First-principles data

- reaction Ir(C2H4)2(Cp)* → Ir(cyclo[CCHCHCHCH])(C2H4)2* + H* on Ir(211) precovered with 7.7 NH per nm², 1.82 nm² cell: rev-vdW-DF2 (remark: this method missed its lab check on clean surfaces' barriers; an adsorbate's ring lies on the surface, and has nearly left its metal) activation barrier from the adsorbed reactant 0.73 eV
- aqueous-phase scission of the silicon–oxygen bond in Si(GeH3)3-OH (a molecular model for SiGe) by the F⁻ ion, 3 further explicit waters, etchant at 1 mol/L, associative path: PBE0-D3(BJ)/SMD//B3LYP-D4 (remark: this method missed its lab check) Gibbs energy of the reactant complex relative to the separated reactants (25 °C) 15.3 kJ/mol, Gibbs energy of the first transition state relative to the separated reactants (Si-F forms, 25 °C) 54.1 kJ/mol, Gibbs energy of the intermediate relative to the separated reactants (adduct, 25 °C) 36.6 kJ/mol, Gibbs energy of the second transition state relative to the separated reactants (Si-O breaks and 2 H transfers, 25 °C) 88.2 kJ/mol, Gibbs energy of the product complex relative to the separated reactants (25 °C) 83.7 kJ/mol
- reaction Si2H6* + Cl* → SiH3SiH2* + HCl* on Si-terminated MnP-type RhSi(011) (axes b < a < c) precovered with 8.8 Cl per nm², 1.58 nm² cell: r2SCAN+rVV10//rev-vdW-DF2 (remark: not checked against measurements; an adsorbed state may be short-lived) reaction energy (each species adsorbed separately) -0.48 eV
- a single Mo adatom on two layers of pseudomorphic Ti on Ta(110): DFT-PBEsol (remark: the same calculation in r2SCAN+rVV10 missed its lab check on metal adatoms; the added element's arrangement is assumed) adsorption energy from the free atom (negative if bound) -5.455 eV
- vapor-phase conversion of BH2CH3 and SiH4 into BH3 and SiH3CH3 by exchange of ligands: transition-state theory with Eckart tunneling on ωB97M-V//ωB97X-D3(BJ) (remark: not checked against measurements) log10 of the reaction probability per collision (100 °C, high-pressure limit) -15.2, log10 of the reaction probability per collision (200 °C, high-pressure limit) -13.0, log10 of the reaction probability per collision (300 °C, high-pressure limit) -11.5, log10 of the reaction probability per collision (400 °C, high-pressure limit) -10.5
- 2×2-reconstructed AlN(0001) surface with N adatoms and H coverage, reaction Mg(C5H5)2(g) + H* → MgC5H5* + C5H6(g) (exchange with a surface group; the molecule's C atom bonds to the surface group's H atom, and the rest of the molecule stays on the surface) at a surface N adatom, 1.00 nm² cell: r2SCAN+rVV10 (remark: not checked against measurements; a higher saddle may lie on the way; the saddle covers only a later part of the step; the saddle covers only part of the step) reverse barrier (from the adsorbed products) 0.57 eV
- wurtzite GaN, beryllium–sulfur defect pair (Be(Ga)–S(N)), charge 0, Cs symmetry, local vibrational mode: the 2nd highest of 5, in a phonon gap: DFT-r2SCAN (remark: its lab check passed, but had no case like this) isotope shift of the harmonic wavenumber (¹⁵N in place of ¹⁴N at an N 1.76 Å from the defect's Be) -4.3 cm-1
- a-InGaZnO (In:Ga:Zn = 10:1:1), O atom (bonded to 2 In and 1 Ga; 3.32 Å from the defect) at an O vacancy (charge +2; the missing O was bonded to 2 In and 1 Zn; nearest metals Zn at 1.9 Å, In at 2.2 Å, In at 2.3 Å, In at 3.2 Å and In at 3.5 Å): DFT-r2SCAN (remark: such values missed their lab check; a learned potential made the glass) quadrupole coupling C_Q of ¹⁷O 4.13 MHz, field-gradient asymmetry η 0.37